Computed values

Task: estimate the r2SCAN result for the (100) surface of Ta5Au (Cmmm) (6.9 Å film).
Answer: near-Fermi-level density of states (DOS, window half-width ≈ 0.2 eV) 0.989 states/eV per atom

Q: What does r2SCAN+D3(BJ) give for Ta₂CSb₂ (R3̄m, no. 166)?
A: The near-Fermi-level density of states (DOS, window half-width ≈ 0.2 eV) is 0.421 states/eV per atom.